Computed values

Fe5B2Si (I4/mcm), -0.75% uniaxial strain along [001] / PBE / V/N 10 A^3/atom
CdSnSb2 (P3m1), +3% uniaxial strain along [0001] / PBE+rVV10L / V/N 36 A^3/atom
ZrSnS4 (C2/m) / PBE+D3(BJ) / N(E) within ~0.2 eV of E_F 0.088 states/eV per atom
SnGeSiO6 (P2) / PBEsol (remark: doubtful) / m_h* (harmonic average over directions) 2.683 m₀
Cr2HfTiN4 (P2/m) / PET-OMat-S (machine-learned potential) / V/N 10 A^3/atom
Sn3Si3C4Ge2 (P3m1), +1% [1-100] uniaxial strain, lateral dimensions fixed / vdW-DF-cx / N(E) within ~0.4 eV of E_F 0.146 states/eV per atom
InAlO3 (Imma) / AM05 / calculated direct band gap 1.905 eV
BaCaTi2O6 (P4mm), +2% biaxial strain in the (001) plane, other dimensions held / PBE / energy relative to the unstrained structure 9.911 meV atom⁻¹ / mean biaxial stress (tension positive) 5.918 GPa
ordered Hf0.5Zr0.5N (P4/mmm), -2% strain applied along the [100] axis / PBEsol / minimum optical phonon frequency ω_min at the Γ point (imaginary modes negative) 177.2 cm^-1
ordered Si0.5Ge2.5N4 (Pm) / PBE (remark: doubtful: it includes the strain energy of another functional's geometry) / formation energy from the elements -0.2 eV/atom
cubic perovskite BZO / PBEsol (remark: doubtful) / static dielectric constant ε_0 58; vs measured: static permittivity = 43 (perovskite, 298 K)
ZrO2 (Pca21), +2.25% uniaxial strain along [001], other dimensions held / PBE / energy relative to the unstrained structure 6.347 meV atom⁻¹ / σ_uniaxial (tensile > 0) 7.898 GPa